Calculated properties

Sc2Ti3Ir (R-3m, No. 166); DFT (r2SCAN); density of states N(E) averaged over approximately EF ± 0.2 eV 1.018 states/eV per atom; spin polarization P close to the Fermi level -11.92 %; maximum local spin moment 0.742 Bohr magnetons
ZnAu2Al (P4/mmm, No. 123); hybrid DFT (HSE06); density of states N(E) averaged over approximately EF ± 0.2 eV 0.195 states/eV per atom; average band velocity magnitude at EF 13.14 10⁵ m/s
Ti6Ga2N (P-3m1, No. 164); DFT (LDA); density of states N(E) averaged over approximately EF ± 0.2 eV 1.108 states/eV per atom
WTiC2 (R-3m); hybrid DFT (HSE06); density of states N(E) averaged over approximately EF ± 0.2 eV 0.231 states/eV per atom; average band velocity magnitude at EF 7.533 10⁵ m/s
MgRhZn (Imma, No. 74), at the lattice parameters of MgAgZn; hybrid DFT (HSE06); density of states N(E) averaged over approximately EF ± 0.2 eV 0.449 states/eV per atom
Ti3Mo3Si4 (Amm2, No. 38); DFT (r2SCAN); density of states N(E) averaged over approximately EF ± 0.2 eV 0.672 states/eV per atom
TaWAs2 (Imm2), on the lattice of TaNbAs2; DFT-PBEsol; density of states N(E) averaged over approximately EF ± 0.2 eV 0.389 states/eV per atom; average band velocity magnitude at EF 4.663 10⁵ m/s
Ti2Co3 (I4/mmm, No. 139), at the lattice parameters of Fe2Co3; DFT (LDA); density of states N(E) averaged over approximately EF ± 0.2 eV 0.895 states/eV per atom; spin polarization P close to the Fermi level -19.56 %; maximum local spin moment 0.321 Bohr magnetons
CaAg4P2 (Cmmm, No. 65), external pressure of 2.5 GPa; DFT-PBEsol; density of states N(E) averaged over approximately EF ± 0.2 eV 0.242 states/eV per atom
PtAu2Zn (P4/mmm, No. 123), at the lattice parameters of NiAu2Zn; WC; density of states N(E) averaged over approximately EF ± 0.2 eV 0.268 states/eV per atom
ZrNiSn (P63mc, No. 186); hybrid DFT (HSE06); density of states N(E) averaged over approximately EF ± 0.2 eV 0.174 states/eV per atom
SrPd2As2 (I4/mmm, No. 139), at the lattice parameters of SrCo2As2; DFT-PBEsol; density of states N(E) averaged over approximately EF ± 0.2 eV 0.846 states/eV per atom
NiCuSb2 (P-3m1), -1% biaxial strain in the (11-20) plane; HSEsol; density of states N(E) averaged over approximately EF ± 0.2 eV 0.267 states/eV per atom; average band velocity magnitude at EF 9.636 10⁵ m/s; energy difference ΔE with respect to the unstrained lattice 2.087 meV atom⁻¹; ⟨σ∥⟩ (tension positive) -1.905 GPa
Cu2As (P4/nmm); DFT (r2SCAN); density of states N(E) averaged over approximately EF ± 0.2 eV 0.342 states/eV per atom
CuSn4 (Ccce, No. 68), +1% axial strain in the [010] direction; vdW-DF3-opt1; density of states N(E) averaged over approximately EF ± 0.2 eV 0.437 states/eV per atom
TiMoS3Se (Cm); MN15-L; density of states N(E) averaged over approximately EF ± 0.2 eV 0.530 states/eV per atom
Mo2TiS3Se3 (R3); MS-B86bl; density of states N(E) averaged over approximately EF ± 0.2 eV 0.429 states/eV per atom
Sc2SbSe (P-6m2, No. 187); DFT (LDA); density of states N(E) averaged over approximately EF ± 0.2 eV 0.482 states/eV per atom; average band velocity magnitude at EF 4.152 10⁵ m/s; modulus of rigidity (Hill average) 49.83 GPa; Young's modulus (Voigt–Reuss–Hill average) 124.6 GPa; elastic modulus C11 123.5 GPa; elastic modulus C12 46.23 GPa
Pb2C (I-4m2); MS2; density of states N(E) averaged over approximately EF ± 0.2 eV 0.501 states/eV per atom
Ta2NiAl3 (R-3m, No. 166); mBEEF; density of states N(E) averaged over approximately EF ± 0.2 eV 0.497 states/eV per atom
WTa2Mo6 (P-31m, No. 162); LAK; density of states N(E) averaged over approximately EF ± 0.2 eV 0.440 states/eV per atom
La2NiPd (P4/mmm); hybrid DFT (HSE06); density of states N(E) averaged over approximately EF ± 0.2 eV 0.661 states/eV per atom
Ag6In (C2/m, No. 12), at the lattice parameters of Ag6Al; hybrid DFT (HSE06); density of states N(E) averaged over approximately EF ± 0.2 eV 0.228 states/eV per atom
Y3Cu2Ag (P4/mmm, No. 123); r2SCAN+D3(BJ)+SOC; density of states N(E) averaged over approximately EF ± 0.2 eV 0.544 states/eV per atom
Y2CuIn (P4/mmm, No. 123); DFT (r2SCAN); density of states N(E) averaged over approximately EF ± 0.2 eV 0.678 states/eV per atom; unscreened plasma energy averaged over polarisation directions 3.975 eV; in-plane Drude plasma frequency 4.073 eV; c-axis Drude plasma frequency 3.771 eV; orientationally averaged ρλ figure of merit 15.53 10⁻¹⁶ Ω m²; in-plane ρλ product 14.81 10⁻¹⁶ Ω m²
HfPd2Zn (P63/mmc, No. 194); HISS; density of states N(E) averaged over approximately EF ± 0.2 eV 0.427 states/eV per atom
η-AuSn4 (Ccce, No. 68), -0.8% axial strain in the [001] direction; DFT (r2SCAN); density of states N(E) averaged over approximately EF ± 0.2 eV 0.406 states/eV per atom; energy difference ΔE with respect to the unstrained lattice 0.464 meV atom⁻¹; tension-positive uniaxial stress -0.623 GPa
SrAlSi (P4/nmm, No. 129), at the lattice parameters of CaAlSi; rev-vdW-DF2; density of states N(E) averaged over approximately EF ± 0.2 eV 0.700 states/eV per atom
SrPdNi (Imma, No. 74); DFT (r2SCAN); density of states N(E) averaged over approximately EF ± 0.2 eV 0.618 states/eV per atom
NbRhCo4 (F-43m, No. 216); r2SCAN+rVV10; density of states N(E) averaged over approximately EF ± 0.2 eV 0.984 states/eV per atom; spin polarization P close to the Fermi level -55.21 %; maximum local spin moment 1.893 Bohr magnetons
L12 VPd3, (111)-plane biaxial strain: +0.8%; hybrid DFT (HSE06) (remark: not the ground state); density of states N(E) averaged over approximately EF ± 0.2 eV 0.395 states/eV per atom; spin polarization P close to the Fermi level 9.23 %; maximum local spin moment 1.899 Bohr magnetons; energy difference ΔE with respect to the unstrained lattice -18.92 meV atom⁻¹; ⟨σ∥⟩ (tension positive) 3.078 GPa
TaWCu2 (Pm, No. 6); WC; density of states N(E) averaged over approximately EF ± 0.2 eV 0.498 states/eV per atom; average band velocity magnitude at EF 4.251 10⁵ m/s